[SbF4(OH)]2- in aqueous media, SPY-5, singlet by B3LYP-D4/C-PCM with 12 explicit outer waters → mean bond length from Sb to F 2.211 Å, mean bond length from Sb to hydroxide 2.008 Å, number of hydrogen bonds donated to the outer waters 1, number of hydrogen bonds accepted from the outer waters 8